Computed values

1. amorphous multicomponent oxide with In, Ga and Zn cations in a mole ratio of 1:4:1, Ga atom (bonded to 5 O; to 4 O without the defect; 3.59 Å from the defect) at an O vacancy holding one H (charge +1; as H on metal; the missing O was bonded to 1 In, 1 Ga and 1 Zn; nearest metals Ga at 1.9 Å, In at 2.2 Å, Zn at 2.2 Å, Ga at 3.4 Å and Ga at 3.6 Å): HSE06 on r2SCAN geometries (remark: such values missed their lab check; a learned potential made the glass) quadrupole coupling C_Q of ⁷¹Ga -27.2 MHz